r2SCAN predicts that (101̄0) cleavage through a layer of substitutional Cr on Ta sites in tantalum nitride (space group P6̄m2) (WC-type structure, 2.95 Cr per nm² or 1 per 4 primitive cells of the plane, neutral cell, cut between atomic planes 1.70 Å apart, with N outermost on one side and Ta on the other) (remark: not checked against measurements; r2SCAN probably overstates the clean faces' magnetism) has a change in the rigid work of separation per Cr atom (from the pure crystal's) of -2.40 eV, a peak traction (in rigid separation) of 50.7 GPa and a relative change in the peak traction (from the pure crystal's) of -19.4 %.